Calculated properties

Benzotriazole adsorbed on amorphous Al₂O₃ film surface with an areal OH density of 7.2/nm² (lateral cell area 1.11 nm², under 10 Pa of gas) was studied in transition-state theory on HSE06-D3(BJ)//r2SCAN+rVV10 (remark: not checked against measurements; includes a surface proton's move; one patch of a glass that a learned potential made; the slab has a lower form), where its log10(equilibrium coverage) of the molecularly adsorbed species at 250 °C, as a fraction of sites and with reactions neglected equals -0.4.
one Sn atom on free-standing graphene with a divacancy whose 4 rim atoms are replaced by O (where it lands, in a periodic sheet of 70 atoms) was studied in r2SCAN+rVV10, where its adatom-side work function equals 4.04 eV.
Within binary-encounter-Bethe (BEB) theory on Hartree-Fock orbitals with an ωB97M-V threshold, gaseous Ru(PhEt)(chd) (name: (1,3-cyclohexadiene)(ethylbenzene)ruthenium) (remark: not checked against measurements; Hartree-Fock's electronic state may differ from DFT's) is found to have a total ionization cross section at an incident electron energy of 8 eV of 0.382 Å², a total ionization cross section at an incident electron energy of 10 eV of 1.52 Å², a total ionization cross section at an incident electron energy of 12 eV of 3.31 Å², a total ionization cross section at an incident electron energy of 15 eV of 7.13 Å², a total ionization cross section at an incident electron energy of 20 eV of 14.9 Å² and a total ionization cross section at an incident electron energy of 30 eV of 26.4 Å².
Within r2SCAN + harmonic transition-state theory, an O vacancy near the a-Al₂O₃/c-In₂O₃(001) (bixbyite) interface (1.2 Å into the amorphous Al2O3 from interface 1, total charge 0, reaction: the O vacancy + H2 → 2 H on its cations) (remark: one path at one site in one model; an end point may not be fully relaxed; only H's modes are counted; no tunnelling; not checked against measurements) is found to have a reverse H/D kinetic isotope effect at 125 °C of 1.5 and a reverse H/D kinetic isotope effect at 400 °C of 1.4.
Within transition-state theory on ωB97M-V//r2SCAN+rVV10, the reaction O-[C3H9Si]* + RuCp2 → O-Ru(C5H5)* + [C3H9Si]C5H5 (RuCp2 = bis(cyclopentadienyl)ruthenium) at a full inhibitor layer of (dimethylamino)trimethylsilane (bound by SiMe3(NMe2) + H* → SiC3H9* + C2H7N; 0.7 per nm²) on methylated amorphous SiO2 (a model of SiOCH), with 2.8 Si-CH3 and 1.4 OH per nm² (1.45 nm² cell, gas at 10 Pa) (remark: not checked against measurements; a higher saddle may lie on the way; from a constrained structure, not a true saddle; one patch of a glass that a learned potential made; the slab may have a lower form; with estimated vibrations) is found to have a log10 of the net turnover frequency in s⁻¹ at 150 °C, neglecting competing reactions of -36.5, a log10 of the net turnover frequency in s⁻¹ at 250 °C, neglecting competing reactions of -29.4 and a log10 of the net turnover frequency in s⁻¹ at 350 °C, neglecting competing reactions of -24.7.
A vacancy of Ga next to a vacancy of N in wurtzite GaN (space group P63mc) (charge +3, spin 3/2, about Cs symmetry, nucleus: Ga with 4 N at 1.94 to 1.95 Å, 3.51 Å from the atom with the most spin, mean of 2 alike) was studied in HSE06 (remark: a state with opposed spins is lower; the ground state is unsure), where its Voronoi spin population of the atom equals -0.002 electrons, its s-projected spin magnetization within the atom's PAW sphere equals -0.001 electrons and its p-projected spin magnetization within the atom's PAW sphere equals -0.001 electrons.
Within ωB97M-V//ωB97X-D3(BJ), gaseous SeMe(iPr) (name: isopropyl(methyl)selenium) (remark: the ion is at best metastable) is found to have a Se 4p component of the MO hosting the attached electron after dissociation of the anion of 90 %, a C 2p component of the MO hosting the attached electron after dissociation of the anion of 4 % and an rms radius of the added electron's orbital after fragmentation of the anion of 1.8 Å.
aqueous [Ru(HSO4)(H2O)5]²⁺ (octahedral, doublet, ligand bound by 1 sulfuryl O, protonated at sulfuryl O; ligand, in any protonation state: sulfate) was studied in B3LYP-D4/C-PCM with no outer waters, where its r(O–H) for the most positive H equals 0.976 Å, its ZPVE equals 416.7 kJ/mol and its ligancy of Ru equals 6.
Within harmonic transition-state theory on optB88-vdW//rev-vdW-DF2, the reaction Mo(CH2CHCH2)Cp(CO)2* → Mo(CH2CHCH2)Cp(CO)* + CO* on Mo(110) (remark: the same calculation in rev-vdW-DF2 missed its lab check on barriers; it probably has a faster way to split) is found to have a log10 of the forward rate constant in s⁻¹ at 200 °C of 9.2, a log10 of the forward rate constant in s⁻¹ at 300 °C of 9.9, a log10 of the forward rate constant in s⁻¹ at 400 °C of 10.4, a log10 kb (s⁻¹ per site, unit coverages) at 300 °C of 7.7 and a log10 γ at 300 °C, γ = reaction probability per gas-surface collision of 0.0.
A suspended (112)-oriented film, 1.74 nm in thickness, of TaP (space group I4₁md, No. 109) (16 atomic layers thick, inequivalent surfaces, Ta termination on top, current in the [11̄0] direction at 300 K) was studied in r²SCAN (remark: not checked against measurements; magnetic here, unlike the bulk, perhaps spuriously; functionals differ widely on its moments), where its ballistic conductance divided by width (Gb/W) equals 3.01 G₀/nm, its ballistic Landauer conductance per cross-sectional area G/A equals 0.134 ×10¹⁵ S/m², its ballistic conductance per unit area relative to bulk equals 2.48, its bulk-normalized conductivity (CRTA, same τ as bulk) equals 0.724 and its G↑/(G↑ + G↓) in the ballistic limit (↑ = majority spin) equals 46 %.
ZnO (P63mc) with Ti on 2.78% of the Zn sites (1.2×10²¹ cm⁻³) (periodic array of neutral dopants, at the undoped r2SCAN lattice, no spin-orbit coupling) was studied in TASK on r2SCAN geometries (remark: not checked against measurements; dopant states pin the Fermi level, so the carrier count is an estimate), where its mean energy of the third-lowest minority-spin Ti d level in the conduction band (above the valence band edge) equals 5.10 eV, its bottom of the third-lowest minority-spin Ti d level in the conduction band (above the valence band edge) equals 4.76 eV, its top of the third-lowest minority-spin Ti d level in the conduction band (above the valence band edge) equals 5.52 eV, its filling of the third-lowest minority-spin Ti d level in the conduction band equals 0.0 % and its share on Ti of the third-lowest minority-spin Ti d level in the conduction band equals 58 %.
Within HSE06, a single oxygen vacancy co-decorated with H and F near the amorphous Al₂O₃/amorphous InGaZn₄O₇ heterointerface (a-Al₂O₃ side of interface 1, d = 0.2 Å) (remark: one site in one model; this method missed its lab check) is found to have a Fermi contact coupling of 1H at the atom carrying the most spin, charge state +1 of 940.7 MHz.